First-principles data

With DFT (PBEsol), we obtain for Li2PbGeTe4 (space group I-42m) an E_form of -0.44 eV/atom.
Calculations on Ti6PdCd (space group Pm-3) with DFT (r2SCAN) yield a density of electronic states g(E) within roughly 0.2 eV on either side of the Fermi level of 1.184 states/eV per atom.
With vdW-DF3-opt2, we obtain for NbMo2W (space group Ama2) an average volume per atom of 16.4 A^3/atom.
Calculations on hexagonal Pd2Ge (space group P-62m) with rSCAN yield an average volume per atom of 15.0 A^3/atom.